DFT results

According to r2SCAN+rVV10, the reaction O-H* + Zr(NMe2)4 → O-Zr(NMe2)3* + HNMe2 (first ligand exchange) on amorphous Ta2O5 with 4.7 OH/nm² (1.27 nm² cell) (remark: one patch of a glass that a learned potential made) has a H-N distance at the transition state (a bond that the reaction forms) of 1.58 Å, a Zr-O distance at the transition state (a bond that the reaction forms) of 2.22 Å, a O-H distance at the transition state (a bond that the reaction breaks) of 1.06 Å, a Zr-N distance at the transition state (a bond that the reaction breaks) of 2.26 Å and a lower bound on the transition state's imaginary frequency of 52 cm-1.
According to r2SCAN+rVV10, the reaction pyridine → C5H4N* + H* (by C-H scission, with the H going to the surface's N) on TiN (100), bare (1.16 nm² cell) (remark: its electronic state is in doubt) has a H-N distance at the transition state (a bond that the reaction forms) of 1.26 Å, a C-H distance at the transition state (a bond that the reaction breaks) of 1.43 Å and a lower bound on the transition state's imaginary frequency of 1221 cm-1.
According to r2SCAN+rVV10, the reaction O-H* + Sn(iPr)(NMe2)3 → O-Sn(iPr)(NMe2)2* + HNMe2 (first ligand exchange) on hydroxylated wurtzite ZnO(0001), with 5.6 bridging OH per nm² (1.08 nm² cell) (remark: the polar slab has an unscreened field) has a H-N distance at the transition state (a bond that the reaction forms) of 1.34 Å, a Sn-O distance at the transition state (a bond that the reaction forms) of 2.08 Å, a O-H distance at the transition state (a bond that the reaction breaks) of 1.18 Å, a Sn-N distance at the transition state (a bond that the reaction breaks) of 2.30 Å and a lower bound on the transition state's imaginary frequency of 982 cm-1.
According to r2SCAN+rVV10, the reaction N-H* + Mo(NtBu)2(NMe2)2 → N-Mo(NtBu)2(NMe2)* + HNMe2 (first ligand exchange) on (0001) surface of β-Si3N4 covered by 6.0 NH2 and 6.0 NH per nm² (1.50 nm² cell) has a H-N distance at the transition state (a bond that the reaction forms) of 1.26 Å, a Mo-N distance at the transition state (a bond that the reaction forms) of 2.31 Å, a N-H distance at the transition state (a bond that the reaction breaks) of 1.34 Å, a Mo-N distance at the transition state (a bond that the reaction breaks) of 2.20 Å and a lower bound on the transition state's imaginary frequency of 1171 cm-1.
At the r2SCAN+rVV10 level, the reaction N2H4 → NHNH2* + H* (dissociative adsorption) on clean Rh(111) (0.99 nm² cell) (remark: r2SCAN+rVV10's magnetism here may be an artefact) shows a H-N distance at the transition state (a bond that the reaction breaks) of 1.55 Å and a lower bound on the transition state's imaginary frequency of 887 cm-1.
At the r2SCAN+rVV10 level, the reaction C2H2N3* + H* → triazole at a full inhibitor layer of 1,2,4-triazole (bound by triazole + OH* → C2H2N3* + H2O; 3.4 per nm²) on amorphous SiO2 with 4.1 OH per nm² (1.45 nm² cell) (remark: one patch of a glass that a learned potential made; the slab has a lower form) shows a H-N distance at the transition state (a bond that the reaction forms) of 1.06 Å, a O-Si distance at the transition state (a bond that the reaction forms) of 2.21 Å, a O-H distance at the transition state (a bond that the reaction breaks) of 1.56 Å, a N-Si distance at the transition state (a bond that the reaction breaks) of 1.84 Å, a lower bound on the transition state's imaginary frequency of 173 cm-1 and a zero-point correction to the activation barrier of -0.01 eV.
At the r2SCAN+rVV10 level, the reaction O-H* + Hf(NMe2)4 → O-Hf(NMe2)3* + HNMe2 (first ligand exchange) on hydroxylated bixbyite In2O3(111) surface with a bridging OH density of 3.4 nm⁻² (1.78 nm² cell) shows a H-N distance at the transition state (a bond that the reaction forms) of 1.35 Å, a Hf-O distance at the transition state (a bond that the reaction forms) of 2.13 Å, a O-H distance at the transition state (a bond that the reaction breaks) of 1.16 Å, a Hf-N distance at the transition state (a bond that the reaction breaks) of 2.20 Å and a lower bound on the transition state's imaginary frequency of 459 cm-1.
According to r2SCAN+rVV10, the reaction O-H* + Mo(NtBu)2(NMe2)2 → O-Mo(NtBu)2(NMe2)* + HNMe2 (first ligand exchange) on hydroxylated α-Al2O3(0001), with 15.3 bridging OH per nm² (1.37 nm² cell) has a H-N distance at the transition state (a bond that the reaction forms) of 1.28 Å, a Mo-O distance at the transition state (a bond that the reaction forms) of 2.21 Å, a O-H distance at the transition state (a bond that the reaction breaks) of 1.20 Å, a Mo-N distance at the transition state (a bond that the reaction breaks) of 2.19 Å and a lower bound on the transition state's imaginary frequency of 599 cm-1.
According to r2SCAN+rVV10, the reaction Ge-H* + Hf(NMe2)4 → Ge-Hf(NMe2)3* + HNMe2 (ligand exchange on a hydrogen-ended surface) on H-covered Ge(100)-(2×1) at 1 ML (one H per dimer atom) (1.28 nm² cell) has a H-N distance at the transition state (a bond that the reaction forms) of 1.46 Å, a Hf-Ge distance at the transition state (a bond that the reaction forms) of 4.40 Å, a Ge-H distance at the transition state (a bond that the reaction breaks) of 1.74 Å, a Hf-N distance at the transition state (a bond that the reaction breaks) of 2.13 Å and a lower bound on the transition state's imaginary frequency of 734 cm-1.